First-principles data

We ran r2SCAN on CaAlSi (P4/nmm) and found that its a-axis length is 4.152 angstrom, its c-axis lattice parameter is 7.294 angstrom, its density is 2.513 g/cm3 and its mean distance to the closest neighbouring atom is 2.757 angstrom. We ran r2SCAN on Ba4PdP (P2/m) (remark: doubtful: the cell may not be fully relaxed) and found that its a-axis length is 7.888 angstrom, its b-axis length is 4.642 angstrom and its c-axis lattice parameter is 8.065 angstrom. When AlAsSe3 (C2/m) is calculated with rVV10, the a-axis length is 17.01 angstrom, the b-axis length is 3.590 angstrom, the c-axis lattice parameter is 10.15 angstrom, the density is 4.153 g/cm3, the mean distance to the closest neighbouring atom is 2.478 angstrom and the conventional unit cell angle β is 119.0 °. When Ir2RhPt (I-4m2) is calculated with r2SCAN, the a-axis length is 3.850 angstrom, the c-axis lattice parameter is 7.725 angstrom, the density is 19.80 g/cm3 and the mean distance to the closest neighbouring atom is 2.722 angstrom. When YSc3C2S2 (P3m1) is calculated with PBEsol, the a-axis length is 3.477 angstrom, the c-axis lattice parameter is 12.06 angstrom, the density is 4.102 g/cm3 and the mean distance to the closest neighbouring atom is 2.427 angstrom. We ran r2SCAN on SrCuGe3 (I4mm) and found that its a-axis length is 4.461 angstrom, its c-axis lattice parameter is 10.03 angstrom, its density is 6.142 g/cm3 and its mean distance to the closest neighbouring atom is 2.638 angstrom. We ran r²SCAN+rVV10 on GeBi2Se4 (R-3m) (under 1.5 GPa) and found that its a-axis length is 4.060 angstrom, its c-axis lattice parameter is 38.38 angstrom, its density is 7.334 g/cm3 and its mean distance to the closest neighbouring atom is 2.820 angstrom. We ran r²SCAN+D3(BJ) on V2S5 (P2_1/m) (biaxially strained by +1% in the (001) plane) and found that its a-axis length is 7.592 angstrom, its b-axis length is 4.508 angstrom, its c-axis lattice parameter is 8.304 angstrom, its density is 3.066 g/cm3, its mean distance to the closest neighbouring atom is 2.153 angstrom and its shortest V–X distance (X in the first shell) is 2.026 angstrom. Measurements on unstrained V2S5 (phase not stated) find a density of 3 g/cm³ (specific gravity). We ran r²SCAN+rVV10 on Zr3S4Te2 (P-3m1) (under 1.5 GPa) and found that its a-axis length is 3.740 angstrom, its c-axis lattice parameter is 18.13 angstrom, its density is 4.969 g/cm3, its mean distance to the closest neighbouring atom is 2.630 angstrom, its shortest Te–X distance (X in the first shell) is 2.894 angstrom and its distance from Te to its farthest first-shell neighbor is 2.894 angstrom. We ran PBEsol on Ti6In2N (Fm-3m) and found that its a-axis length is 8.269 angstrom, its density is 6.236 g/cm3 and its mean distance to the closest neighbouring atom is 2.284 angstrom. When Pb5Se4Te (R-3m) (under 4 GPa) is calculated with r2SCAN, the a-axis length is 4.319 angstrom, the c-axis lattice parameter is 52.81 angstrom, the density is 8.640 g/cm3, the mean distance to the closest neighbouring atom is 3.038 angstrom, the shortest Pb–X distance (X in the first shell) is 3.021 angstrom and the distance from Pb to its farthest first-shell neighbor is 3.161 angstrom. We ran r2SCAN on CaCuPtSi2 (I-4m2) (biaxially strained by +1.2% in the (001) plane) and found that its a-axis length is 4.163 angstrom, its c-axis lattice parameter is 9.785 angstrom, its density is 6.951 g/cm3, its mean distance to the closest neighbouring atom is 2.563 angstrom, its shortest Si–X distance (X in the first shell) is 2.391 angstrom and its distance from Si to its farthest first-shell neighbor is 2.428 angstrom. We ran HSE06 on LaLuTa2O8 (C2) and found that its a-axis length is 7.064 angstrom, its b-axis length is 11.15 angstrom, its c-axis lattice parameter is 5.086 angstrom, its density is 8.680 g/cm3, its mean distance to the closest neighbouring atom is 1.967 angstrom and its conventional unit cell angle β is 129.8 °. When GeSi8C (R3m) (under 16 GPa) is calculated with r2SCAN, the a-axis length is 3.557 angstrom, the c-axis lattice parameter is 44.48 angstrom, the density is 3.160 g/cm3, the mean distance to the closest neighbouring atom is 2.144 angstrom, the shortest C–X distance (X in the first shell) is 1.868 angstrom and the distance from C to its farthest first-shell neighbor is 1.868 angstrom. We ran r2SCAN on Nb2GaAl3 (R-3m) (under 9 GPa) and found that its a-axis length is 5.034 angstrom, its c-axis lattice parameter is 12.13 angstrom, its density is 6.299 g/cm3, its mean distance to the closest neighbouring atom is 2.636 angstrom, its shortest Al–X distance (X in the first shell) is 2.489 angstrom and its distance from Al to its farthest first-shell neighbor is 2.517 angstrom. When HfTi4S10 (C2/m) (-0.8% biaxial strain in the (001) plane) is calculated with r²SCAN+rVV10, the a-axis length is 21.16 angstrom, the b-axis length is 3.436 angstrom, the c-axis lattice parameter is 8.383 angstrom, the density is 3.870 g/cm3, the mean distance to the closest neighbouring atom is 2.425 angstrom and the shortest S–X distance (X in the first shell) is 2.403 angstrom. When PbTi2SnO6 (Amm2) is calculated with r2SCAN, the a-axis length is 3.819 angstrom, the b-axis length is 7.607 angstrom, the density is 6.397 g/cm3, the mean distance to the closest neighbouring atom is 1.965 angstrom, the shortest O–X distance (X in the first shell) is 1.723 angstrom and the distance from O to its farthest first-shell neighbor is 2.023 angstrom. When YZrB4 (P6/mmm) is calculated with r2SCAN, the a-axis length is 3.219 angstrom, the c-axis lattice parameter is 7.449 angstrom, the density is 5.549 g/cm3 and the mean distance to the closest neighbouring atom is 2.116 angstrom. When MgZnO2 (P4/mmm) is calculated with r2SCAN, the a-axis length is 3.001 angstrom, the c-axis lattice parameter is 4.234 angstrom, the density is 5.300 g/cm3, the mean distance to the closest neighbouring atom is 2.117 angstrom, the shortest O–X distance (X in the first shell) is 2.117 angstrom and the distance from O to its farthest first-shell neighbor is 2.122 angstrom. We ran r2SCAN on BaSrAl2Ga2O8 (P-3) (-0.5% biaxial strain in the (0001) plane) and found that its a-axis length is 5.297 angstrom, its c-axis lattice parameter is 8.046 angstrom, its density is 4.640 g/cm3, its mean distance to the closest neighbouring atom is 1.907 angstrom, its shortest O–X distance (X in the first shell) is 1.742 angstrom and its distance from O to its farthest first-shell neighbor is 1.839 angstrom. We ran r2SCAN on NiAl (Pmmn) and found that its a-axis length is 2.668 angstrom, its b-axis length is 4.345 angstrom, its c-axis lattice parameter is 4.195 angstrom, its density is 5.851 g/cm3 and its mean distance to the closest neighbouring atom is 2.456 angstrom. As measured, NiAl (Pm-3m) has a density of 5.9 g/cm³ (298 K). We ran r2SCAN on Cs2S (Fm-3m) and found that its a-axis length is 8.168 angstrom, its density is 3.631 g/cm3 and its mean distance to the closest neighbouring atom is 3.537 angstrom. As measured, Cs2S (Pnma) has a density of 4.19 g/cm³ (direct density measurement). When Al2AsSb (P3m1) is calculated with r2SCAN, the a-axis length is 4.180 angstrom, the c-axis lattice parameter is 6.902 angstrom, the density is 3.985 g/cm3, the mean distance to the closest neighbouring atom is 2.522 angstrom, the shortest Al–X distance (X in the first shell) is 2.473 angstrom and the distance from Al to its farthest first-shell neighbor is 2.674 angstrom. When SnSi4C2Ge3 (Imm2) is calculated with r2SCAN, the a-axis length is 3.537 angstrom, the b-axis length is 18.50 angstrom, the c-axis lattice parameter is 5.290 angstrom, the density is 4.539 g/cm3 and the mean distance to the closest neighbouring atom is 2.093 angstrom.